Calculated properties

| crystal | symmetry | system | functional | remark | result |
|---|---|---|---|---|---|
| Zr4C3Si | P63/mmc | - | r2SCAN+SOC | - | calculated band gap 0.00 eV |
| H2FeO2 | - | sheet, +1% biaxial strain in its plane | DFT (r2SCAN) | - | electron affinity 1.08 eV |
| NbHf₅C₆ | C2/m | - | DFT (r2SCAN) | - | lattice constant a 5.638 Å; lattice constant b 9.769 Å; lattice constant c 5.640 Å; density 11.99 g/cm³; mean distance to the nearest neighbour 2.287 Å; β of the conventional cell 109.5 ° |
| SnMoS4 | P-6m2 | at 0.5 GPa | PBE+D3(BJ) | doubtful: the gap is so narrow that the bands may be crossed or inverted | calculated band gap 0.11 eV |
| L12 Al₃Y | Pm3̄m | - | DFT-PBEsol | - | volume 18.8 Å³/atom |
| RhHfGe | P6̄2m | -1% uniaxial strain along [0001] | MACE-MPA-0 (machine-learned potential) | - | volume 16.6 Å³/atom |
| WReS₂Se₂ | P6̄m2 | +1% uniaxial strain along [1-100] | PBE+D3(BJ) | - | density of states at the Fermi level 0.449 states/eV per atom; energy relative to the unstrained cell 0.888 meV/atom; uniaxial stress, positive in tension 1.732 GPa |
| Pr2RuFeSi2 | P-4m2 | - | PET-OMat-S (machine-learned potential) | - | formation energy -0.63 eV/atom |
| ordered Hf₀.₂₅Zr₀.₅Ti₀.₂₅O₂ | I4̄2m | - | hybrid DFT (HSE06) | - | calculated band gap 5.18 eV |
| NbYO₄ | P4̄m2 | - | RPBE | doubtful: it includes the strain energy of another functional's geometry | formation energy -2.88 eV/atom |
| B2NAs | R3m | - | DFT (r2SCAN) | - | density of states within about 0.2 eV of the Fermi level 0.023 states/eV per atom |
| ordered LiTa₀.₅Nb₀.₅O₃ | R3̄ | - | DFT (r2SCAN) | - | electron effective mass 0.65 m_e |